Simulation summary

When In2PSb [P3m1] is calculated with LDA (remark: doubtful: it includes the strain energy of another functional's geometry), the formation energy from the elements is -0.1 eV per atom.

We ran GGA-PBEsol on orthorhombic perovskite BaTiO3 (under biaxial strain of +2.4% in the (100) plane) and found that its elastic strain energy is 6.340 meV/atom and its mean in-plane normal stress in the tension-positive convention is 3.291 GPa.

We ran LDA on CdSnZnO3 [P4mm, No. 99] (keeping the MgSnZnO3 lattice) (remark: doubtful) and found that its DOS near E_F (about ±0.4 eV) is 0.181 states/eV per atom.

We ran GGA-PBE on Tl2LaLuS4 [C2/m, No. 12] (keeping the Cs2LaLuS4 lattice) and found that its orientationally averaged effective hole mass (harmonic average) is 0.651 m_0.

When GeHf3O8 [Amm2, No. 38] is calculated with MACE-MPA-0 (machine-learned potential), the relative energy E_rel (reference: Pmmm ordering) is -8.551 meV/atom.

We ran SevenNet-l3i5 (machine-learned potential) on GaTaO4 [Cmc21, No. 36] and found that its formation energy from the elements is -2.2 eV per atom.

When SnF2 [P41212] (-1% biaxial strain in the (110) plane) is calculated with GGA-PBE, the static dielectric constant ε_0 is 15.

We ran GGA-PBEsol on HfZr5N6 [C2/m, No. 12] (under biaxial strain of +1% in the (100) plane) and found that its volume per atom is 12 Å^3/atom.

When K2SeBr6 [Fm-3m, No. 225] is calculated with HSE06@PBE, the theoretical minimum direct band gap is 2.980 eV.

We ran B3PW91 on Cd4Se3Te [P3m1] and found that its theoretical band gap is 1.1 eV.

We ran MACE-MPA-0 (machine-learned potential) on RuCoAl2 [P4/mmm] and found that its formation energy from the elements is -0.6 eV per atom.

We ran GGA-PBEsol on In2GaAsSb2 [C2, No. 5] and found that its lattice parameter a is 6.856 Å, its b-axis lattice constant is 13.48 Å, its cell length c is 3.767 Å, its density ρ is 7.046 g/cm^3 and its mean nearest-neighbour distance is 2.785 Å.